[PBEsol on rescaled r2SCAN geometries] Rh (space group Fm-3m), H-O pair (interstitial H and interstitial O), 108-site supercell (remark: not checked against measurements): Eb of the most stable configuration found (Eb > 0 for attraction) = 0.008 eV
[RPBE on rescaled r2SCAN geometries] Cu (space group Fm-3m), substitutional-interstitial V-O pair (V on the Cu site), 108-site supercell, pair separation 3.01 Å, 3 common host neighbors, O coordinated by 6 Cu (remark: not checked against measurements): pair binding energy (positive when binding is favorable) = -0.060 eV